Calculated properties

Sr3Mg7Ag2 in R-3m by r²SCAN → unscreened Drude plasma energy 4.22 eV, lowest of the three principal unscreened plasma energies 3.86 eV, position of the lowest plasmon resonance 9.25 eV, plasmonic quality factor −ε1/ε2 at 633 nm 1.9, solar absorptance αs (opaque) 22 %, light transmittance τv of a 10 nm layer 46 %
YSc2Zn in Immm, orthorhombic by r²SCAN → unscreened Drude plasma energy 2.81 eV, lowest of the three principal unscreened plasma energies 2.38 eV, position of the lowest plasmon resonance 12.85 eV, solar absorptance αs (opaque) 45 %, light transmittance τv of a 10 nm layer 29 %, energy width ΔE of the hyperbolic window 0.00 eV